HSE06-D3(BJ) on r2SCAN+rVV10 geometries predicts that a bilayer of α-In2Se3-type In2S3 (fourfold side down) in AbBcA CbBaC stacking (sites lettered from the bottom, anions in capitals) (remark: not checked against measurements; a layer's own planes slip at some shifts, so it may keep its form only by symmetry) has an electrostatic potential step (vacuum above minus below) of -3357.2 mV. r2SCAN+rVV10//rev-vdW-DF2 gives the loss of one H atom from adsorbed CH2CHC to the Ru(10-15) surface, leaving CHCHC* and H* (remark: not checked against measurements) a reaction energy (each species adsorbed separately) of -0.30 eV. ωB97M-V//ωB97X-D3(BJ) gives the gas-phase dissociation SeCl(NEtMe) → SeCl + NEtMe (remark: not checked against measurements) a bond dissociation energy at 0 K of 2.27 eV. r2SCAN-D4//ωB97X-D3(BJ) predicts that the gas-phase dissociative electron attachment e⁻ + Ca(O2CH)2 → Ca(O2CH)⁻ + O2CH (remark: not checked against measurements) has a thermochemical threshold energy at 0 K of 4.84 eV. HSE06 on r2SCAN+rVV10 geometries gives an unsupported 6-cation-layer HfO2 (100) slab cleaved from the antipolar Pbca phase (both surfaces with 1 × (2 Cl in place of one O) per 26 Å² cell each, indexed to a 10.0 Å × 5.2 Å × 5.0 Å cell) (remark: not checked against measurements) a surface energy (mean of both faces, relative to the crystal and free HCl and H2O at 0 K) of 1.2 J/m², an energy relative to the bulk monoclinic (P21/c) phase and free HCl and H2O at 0 K of 379.9 meV per cation, an energy of the crystal that it was cut from relative to the bulk monoclinic (P21/c) phase of 57.8 meV per cation, an energy change from the bare film (per O replaced by 2 Cl, taking up HCl and giving off H2O, negative if favorable) of -1.269 eV, a magnitude of the difference between its faces' vacuum levels of 0.00 eV and a change in ionisation energy from the bare film (from the bulk band edge, mean of both faces) of 1.09 eV. r2SCAN predicts that the point defect In_Ga in wurtzite gallium(III) nitride has a Bader charge of the In atom (defect charge 0) of 1.59 e. PBE0-D3(BJ) gives the gas-phase reaction Co(acac)2 → Co(acac)(CH3) + CH3C(O)CHCO (acac: acetylacetonate) (remark: a bond opens before this saddle, over an unknown barrier) a magnitude of the transition state's imaginary frequency of 130 cm-1, a C-C distance in the transition state (breaking bond) of 2.596 Å, a Co-O distance in the transition state (breaking bond) of 1.999 Å and a Co-C distance in the transition state (forming bond) of 2.025 Å. PBE0-D3(BJ)//ωB97X-D3(BJ) gives the gas-phase ion-pair formation e⁻ + RuCpEt(CO)2 → RuCp(CO)2⁻ + C2H5⁺ + e⁻ (remark: not checked against measurements) a thermochemical threshold energy at 0 K of 8.52 eV. transition-state theory on r2SCAN+rVV10 predicts that the reaction [C2H5O]* + Mo(cht)(CO)3 → [C2H5O]Mo(cht)(CO)2* + CO (Mo(cht)(CO)3 = tricarbonyl(cycloheptatriene)molybdenum) at a full inhibitor layer of ethanol (bound by EtOH → C2H5O* + ½ H2; 5.9 per nm²), less one molecule per cell, on bare molybdenum(110) (supercell area 1.54 nm², p_gas = 10 Pa) (remark: not checked against measurements; from a constrained structure, not a true saddle; the reference layer relaxed to a lower form; the top may be a constrained point on the way into the layer; with estimated vibrations) has a log10 of the prefactor of the reaction from the adsorbed state in s⁻¹ (250 °C) of 10.1 and a log10 of the rate constant of the reaction from the adsorbed state in s⁻¹ (250 °C) of -1.2. r2SCAN gives silicon carbide in P6_3mc, No. 186 (4H, uniaxial compressive stress along [10-10]) a lowest phonon frequency (over a small supercell's wavevectors without the translations, negative if imaginary, at 16% compressive strain) of 5.31 THz. ωB97M-V/SMD//B3LYP-D4 predicts that the third transition state in the aqueous cleavage of the Si-N bond of Si(NH2)3-N(CH3)2 (a cluster model of SiCN) by water (helped by H3PO4) (3 further explicit waters, etchant at 1 mol/L, associative path; at this point: Si-O forms and H transfer) has a Si-N Wiberg bond order (bond to the leaving group) of 0.47, an intrinsic atomic orbital charge on the central Si of 1.71 e, an intrinsic atomic orbital charge on the leaving N of -0.47 e and a Si-O Wiberg bond order (forming bond) of 0.18. PBEsol predicts that O atoms randomly occupying interstitial sites in copper in Fm-3m, No. 225 (12.0 defects per 100 lattice sites) has a shortest distance from O to the nearest O of 2.54 Å, a shortest distance from O to the nearest Cu of 1.85 Å and a shortest distance from Cu to the nearest Cu of 2.32 Å. transition-state theory on optB88-vdW//r2SCAN+rVV10 gives the reaction Hf(NMe2)4 → Hf(NMe2)3* + NMe2* (Hf(NMe2)4 = tetrakis(dimethylamido)hafnium) at a full inhibitor layer of butanal (bound by butanal → C4H7O* + H*; 3.8 per nm²), less one molecule per cell, on pristine C54-TiSi2(001) (supercell area 1.57 nm², p_gas = 10 Pa) (remark: not checked against measurements; from a constrained structure, not a true saddle; the inhibitors move aside, over an unknown barrier; the product can fall back, so it assumes a further step that takes 1 s; the slab has a lower form; with estimated vibrations) a log10 of the net rate per site in s⁻¹, ignoring competing reactions (150 °C) of -23.3, a log10 of the net rate per site in s⁻¹, ignoring competing reactions (250 °C) of -21.9 and a log10 of the net rate per site in s⁻¹, ignoring competing reactions (350 °C) of -21.4. HSE06-D3(BJ)//r2SCAN+rVV10 gives the reaction O-TaCl4* + BEt3 → O-TaEtCl3* + BEt2Cl (ligand swap with a co-reactant; following O-H* + TaCl5 → O-TaCl4* + HCl; the grafted Ta is bonded to one O and one OH of the surface) on SiO2(101) surface (α-cristobalite) bearing 4.9 OH/nm² as single silanols (slab model with a 1.63 nm² lateral cell) (remark: not checked against measurements) an adsorption energy before reaction (negative if bound) of -0.61 eV, a reaction energy (from the separated reactants to the separated products) of 0.42 eV, a reaction energy (from the separated reactants to the separated products, at the best site found) of 0.30 eV, a reaction energy (from the separated reactants to the adsorbed products, before desorption) of -0.08 eV and a desorption energy of the gaseous product of 0.50 eV. DD-r2SCAN predicts that Y on Hf's site in HfZrO4 in Pc (net spin 1 μB at charge 0 and 0 μB at charge -1) (remark: the same atoms are lower as another defect; such values missed their lab check) has a vertical emission energy if radiative (electron capture at charge 0) of 3.99 eV. ωB97X-D3(BJ) gives gaseous TiFCl⁺ (doublet, cation of: chlorofluorotitanium) a Ti-F distance of 1.716 Å, a Ti-Cl distance of 2.134 Å and a Cl-Ti-F angle of 130 degrees. optB88-vdW//rev-vdW-DF2 gives CH3CH adsorbed on Rh(211) (remark: the same calculation in rev-vdW-DF2 missed its lab check) a formation energy (against CH4(g) and H2(g)) of 0.94 eV. r2SCAN gives F_O in amorphous In-Ga-Zn-O (In:Ga:Zn = 1:3:6) (on a fourfold-coordinated O site with Ga (1.87, 1.95 Å) and Zn (1.99, 2.33 Å) neighbors in the defect-free host) (remark: a learned potential made the glass; not checked against measurements; one site in one model) a reaction energy of filling the O vacancy (negative if favourable) (from ½F2, charge 0 when empty and +1 when filled, Fermi level at the conduction band minimum) of -4.70 eV and a reaction energy of filling the O vacancy (negative if favourable) (from ½F2, charge +2 when empty and +1 when filled, Fermi level at the conduction band minimum) of -4.20 eV. r2SCAN+rVV10 predicts that the ligand transfer F* + SiHCl(CH3)2 → Cl* + SiHF(CH3)2, which hands Cl to a top Ga atom (originally bonded to 3 F and 2 O) on F-terminated β-Ga2O3(010) (11.6 F/nm²) (periodic surface cell, 1.37 nm² in area) (remark: the surface is metastable, as it has a lower form) has a Cl-Ga distance at the transition state (a bond that the reaction forms) of 2.26 Å, a Si-F distance at the transition state (a bond that the reaction forms) of 1.87 Å, a Si-Cl distance at the transition state (a bond that the reaction breaks) of 2.62 Å and a lower bound on the transition state's imaginary frequency of 101 cm-1. transition-state theory on rev-vdW-DF2//r2SCAN+rVV10 predicts that the reaction Si3H8(g) → Si2H5* + SiH3* (dissociative adsorption) at two bonded surface atoms (bare Si and bare Si) on otherwise H-covered Si(110) (1.25 nm² cell) (remark: r2SCAN+rVV10 missed its lab check on barriers; a lower path may exist) has a log10 of the rate constant of crossing the barrier in s⁻¹ (from the adsorbed state, 800 °C) of 10.5 and a log10 of the rate constant of crossing the barrier in s⁻¹ (from the adsorbed state, 1000 °C) of 10.8. r2SCAN predicts that an extra H atom in amorphous Pd78Cu6Si16 (in one cell, at the highest saddle of the easiest endless path, with nearby atoms Pd 1.66, Pd 1.72, Pd 1.74 Å away) (remark: a learned potential made the glass) has a Bader charge of H of -0.07 e, a rough partial volume of H of 4.6 Å³ and a largest displacement of a host atom (one of Pd) of 0.20 Å. r2SCAN ΔSCF gives an added O atom (bonded to 2 Ti at 1.99 to 2.00 Å and 2 Zr at 2.20 to 2.67 Å; 1.9 Å into the amorphous ZrO2 from the electrode's outer plane) at interstitial O (1.9 Å into the amorphous ZrO2 from the electrode's outer plane) in a stack of amorphous ZrO2 between TiN(001) electrodes with 5.2 more O per nm² (remark: atoms' shifts narrowly missed their lab check; one small model of the interface; includes a wider rearrangement of the stack; the shift's zero is unsure by a few tenths of an eV) a core-level O 1s binding-energy shift (relative to the mean line 3 to 5.5 Å from the metal in the amorphous ZrO2 without the defect) of -0.36 eV. r2SCAN predicts that the point defect In_C in carbon in Fd-3m, No. 227 (remark: the spin is unsure) has a unpaired electrons (charge +1) of 2, a unpaired electrons (charge 0) of 1, a unpaired electrons (charge -1) of 0.0, a local moment on the In atom (charge +1, in its PAW sphere) of 0.32 μB and a local moment on the In atom (charge 0, in its PAW sphere) of 0.16 μB. r2SCAN+rVV10 gives wurtzite GaN with oxygen substituted on 12.5% of anion sites and a compensating cation-vacancy concentration of 4.17% of cation sites (σ = 0, Ga46N42O6 supercell) (remark: not checked against measurements) an electromechanical coupling kt² of 1.9 %. PBEsol gives the B step (close-packed, with a triangular microfacet) on the (111) surface of NiSi2 (fluorite structure, unreconstructed, terrace ending in a whole Si-Ni-Si layer, one layer high, from the vicinal (110) surface with terraces 4.4 Å wide, lowest-energy edge termination in PBEsol at midway chemical potentials, whose least coordinated atom is Ni with 6 neighbours, stoichiometric) a lowering of the step energy by relaxation (per period) of 105 meV, a number of missing neighbours per period (within 2.80 Å, beyond the terraces') of 1.33, a step period of 3.81 Å and a step height of 3.11 Å. RPBE//rev-vdW-DF2 gives SiCl2* on W(110) (remark: the same calculation in rev-vdW-DF2 missed its lab check on binding energies; some starts fell apart, so it may be short-lived) a harmonic free energy of adsorption at 10 Pa (200 °C) of -0.82 eV, a harmonic free energy of adsorption at 10 Pa (300 °C) of -0.56 eV and a harmonic free energy of adsorption at 10 Pa (400 °C) of -0.31 eV. PBE0-D3(BJ)/SMD//B3LYP-D4 with 12 explicit outer waters gives the reduction [Pd(OH)5(H2O)]⁻ + 2 H⁺ + 2 e⁻ → [Pd(OH)3(H2O)]⁻ + 2 H2O in aqueous solution (remark: the method's mean absolute error on like measurements is 0.19 V) a standard reduction potential vs SHE of 1.45 V. ωB97M-V/SMD//B3LYP-D4 predicts that the aqueous oxidation of the Si-Ge bond of Si(GeH3)(OH)2-GeH3 (a cluster model of SiGe) by peracetic acid (3 further explicit waters, etchant at 1 mol/L, multistep oxidation) (remark: this method missed its lab check; ωB97M-V's barriers for Ge and SiGe are far above those from measured etch rates) has a gas-phase electronic part of the Gibbs energy barrier at 25 °C of 24.3 kJ/mol, a continuum solvation part of the Gibbs energy barrier at 25 °C of -11.8 kJ/mol, a zero-point part of the Gibbs energy barrier at 25 °C of 0.9 kJ/mol, a thermal enthalpy part of the Gibbs energy barrier at 25 °C of -4.0 kJ/mol and an entropic (-TΔS) part of the Gibbs energy barrier at 25 °C of 64.1 kJ/mol. B2GP-PLYP-D3(BJ)//ωB97X-D3(BJ) predicts that the gas-phase dissociative ionization e⁻ + RuClBr3 → RuClBr2⁺ + Br + 2 e⁻ (remark: not checked against measurements; a ground state's spin is unsure) has a thermochemical threshold energy at 0 K of 11.28 eV. ωB97X-D3(BJ) predicts that the first-order saddle point on the gas-phase protolysis pathway from SiH2I2 + HCl to SiH2ClI + HI (along the singlet reaction coordinate) has a H-I distance (forming bond) of 2.25 Å and a H-I Mayer bond order (forming bond) of 0.20. optB88-vdW//rev-vdW-DF2 predicts that the reaction cyclo[C(CHC)CCCHCH]* → cyclo[CCCCHCH]* + CHC* on Al-terminated RuAl(100) (remark: not checked against measurements) has a reaction energy (each species adsorbed separately) of 1.08 eV. r2SCAN+rVV10 with HSE06 band edges predicts that the point defect Cu_Cd in wurtzite cadmium selenide (dopant-favourable growth limit, (Δμ_Cu, Δμ_Cd) = (-0.31, -1.39) eV with respect to the elements) (remark: not checked against measurements) has a formation energy with Fermi level at valence band top (charge -1) of 1.53 eV.